First-principles data

* aqueous reaction Si(NHSiH3)(NH2)2-NH2 + H2PO4⁻ (Si–N scission, SiN_x cluster model), 3 further explicit waters, etchant at 1 mol/L, associative path: ωB97M-V/SMD//B3LYP-D4 (remark: this method missed its lab check; ωB97M-V's Si-N barriers are far below those from measured etch rates) contribution of the gas-phase electronic energy to Δ‡G at T = 25 °C -21.8 kJ mol⁻¹, continuum solvation term of the activation Gibbs energy ΔG‡ at 25 °C -19.1 kJ mol⁻¹, zero-point correction to the Gibbs free energy barrier at 25 °C 15.4 kJ mol⁻¹, thermal enthalpy contribution to the Gibbs free energy of activation at 25 °C -1.8 kJ mol⁻¹, -TΔS term in the Gibbs free energy barrier at 25 °C 56.3 kJ mol⁻¹
* aqueous Mo-O scission with HF2⁻ as the etching species (MoO2(OH)-OMoO2OH cluster for MoO3), no further explicit waters, etchant at 1 mol/L, a path on which the metal first binds the new group: ωB97M-V/SMD//B3LYP-D4 (remark: this method missed its lab check; another path, with a much lower barrier, may be taken instead; the metal has fewer neighbors than in many solids, so may react far more easily than its film; the metal may hold too few waters; with so few waters the barrier may be far off; ωB97M-V's barriers on metals are below measured ones; forms with a further bridge, which can be much lower, were left out) contribution of the gas-phase electronic energy to Δ‡G at T = 25 °C 2.0 kJ mol⁻¹, continuum solvation term of the activation Gibbs energy ΔG‡ at 25 °C 6.5 kJ mol⁻¹, zero-point correction to the Gibbs free energy barrier at 25 °C 0.6 kJ mol⁻¹, thermal enthalpy contribution to the Gibbs free energy of activation at 25 °C -1.5 kJ mol⁻¹, -TΔS term in the Gibbs free energy barrier at 25 °C 3.7 kJ mol⁻¹
* the aqueous cleavage of the Si-Ge bond of Si(OH)3-GeH3 (a cluster model of SiGe) by F⁻ with NH4⁺, 3 further explicit waters, etchant at 1 mol/L, its parts already together, associative path: ωB97M-V/SMD//B3LYP-D4 (remark: this method missed its lab check; ωB97M-V's barriers for Ge and SiGe are far above those from measured etch rates) contribution of the gas-phase electronic energy to Δ‡G at T = 25 °C -67.8 kJ mol⁻¹, continuum solvation term of the activation Gibbs energy ΔG‡ at 25 °C 31.8 kJ mol⁻¹, zero-point correction to the Gibbs free energy barrier at 25 °C 10.8 kJ mol⁻¹, thermal enthalpy contribution to the Gibbs free energy of activation at 25 °C -1.8 kJ mol⁻¹, -TΔS term in the Gibbs free energy barrier at 25 °C 59.2 kJ mol⁻¹
* reaction of the silicon oxynitride model cluster Si(OH)3-OSi(NH2)3 with aqueous F⁻ to break the Si–O bond, 3 further explicit waters, etchant at 1 mol/L, associative path: ωB97M-V/SMD//B3LYP-D4 (remark: this method missed its lab check) contribution of the gas-phase electronic energy to Δ‡G at T = 25 °C -77.9 kJ mol⁻¹, continuum solvation term of the activation Gibbs energy ΔG‡ at 25 °C 54.7 kJ mol⁻¹, zero-point correction to the Gibbs free energy barrier at 25 °C 18.2 kJ mol⁻¹, thermal enthalpy contribution to the Gibbs free energy of activation at 25 °C -7.2 kJ mol⁻¹, -TΔS term in the Gibbs free energy barrier at 25 °C 71.4 kJ mol⁻¹
* H3O⁺-mediated Si–O bond hydrolysis in Si(OH)3–OSiH3 (SiO2 cluster model) in aqueous solution, 6 further explicit waters, etchant at 1 mol/L, associative path: ωB97M-V/SMD//B3LYP-D4 (remark: this method missed its lab check; probably too high, as the hydronium must stay beside the bond) contribution of the gas-phase electronic energy to Δ‡G at T = 25 °C -44.3 kJ mol⁻¹, continuum solvation term of the activation Gibbs energy ΔG‡ at 25 °C 58.8 kJ mol⁻¹, zero-point correction to the Gibbs free energy barrier at 25 °C 2.3 kJ mol⁻¹, thermal enthalpy contribution to the Gibbs free energy of activation at 25 °C -1.7 kJ mol⁻¹, -TΔS term in the Gibbs free energy barrier at 25 °C 57.8 kJ mol⁻¹
* the aqueous cleavage of the Si-O bond of Si(OH)3-OSi(OH)3 (a cluster model of SiO2) by H3PO4, no further explicit waters, etchant at 1 mol/L, associative path: ωB97M-V/SMD//B3LYP-D4 (remark: this method missed its lab check) contribution of the gas-phase electronic energy to Δ‡G at T = 25 °C 72.0 kJ mol⁻¹, continuum solvation term of the activation Gibbs energy ΔG‡ at 25 °C 15.0 kJ mol⁻¹, zero-point correction to the Gibbs free energy barrier at 25 °C -8.9 kJ mol⁻¹, thermal enthalpy contribution to the Gibbs free energy of activation at 25 °C -1.0 kJ mol⁻¹, -TΔS term in the Gibbs free energy barrier at 25 °C 2.6 kJ mol⁻¹
* cleavage of the Si–C bond in Si(OH)3-CH3, a molecular model of low-k organosilicate glass, by the OH⁻ ion in water, 2 further explicit waters, etchant at 1 mol/L, associative path: ωB97M-V/SMD//B3LYP-D4 (remark: this method missed its lab check; B3LYP-D4 and ωB97M-V disagree, so the saddle may be misplaced) contribution of the gas-phase electronic energy to Δ‡G at T = 25 °C 118.6 kJ mol⁻¹, continuum solvation term of the activation Gibbs energy ΔG‡ at 25 °C 10.5 kJ mol⁻¹, zero-point correction to the Gibbs free energy barrier at 25 °C -7.5 kJ mol⁻¹, thermal enthalpy contribution to the Gibbs free energy of activation at 25 °C -0.6 kJ mol⁻¹, -TΔS term in the Gibbs free energy barrier at 25 °C 1.5 kJ mol⁻¹
* hydrolysis of Si(OH)3–GeH3 (a cluster mimicking SiGe) at the Si–Ge bond promoted by H3PO4(aq), 3 further explicit waters, etchant at 1 mol/L, associative path: ωB97M-V/SMD//B3LYP-D4 (remark: this method missed its lab check; ωB97M-V's barriers for Ge and SiGe are far above those from measured etch rates) contribution of the gas-phase electronic energy to Δ‡G at T = 25 °C -3.4 kJ mol⁻¹, continuum solvation term of the activation Gibbs energy ΔG‡ at 25 °C 30.1 kJ mol⁻¹, zero-point correction to the Gibbs free energy barrier at 25 °C 5.5 kJ mol⁻¹, thermal enthalpy contribution to the Gibbs free energy of activation at 25 °C -3.1 kJ mol⁻¹, -TΔS term in the Gibbs free energy barrier at 25 °C 60.6 kJ mol⁻¹